First-principles data

crystal, case, functional, remark, result
HNMe2 adsorbed on bare GaAs(110), 0.74 intact molecules per nm², rev-vdW-DF2//r2SCAN+rVV10, the same calculation in r2SCAN+rVV10 missed its lab check, adsorption energy (negative if bound) -1.29 eV
interstitial O at the Σ17 (1 -5 5)/(-7 -1 1) asymmetric grain boundary (61.9°) in fluorite CoSi2, "MLFF-screened site, rank 2 out of 77 counting from the most stable, areal solute concentration 0.99 atoms/nm²", RPBE, not checked against measurements; may depend on the cell's size, solute segregation energy with respect to its preferred site in bulk CoSi2 (negative = favourable) -1.15 eV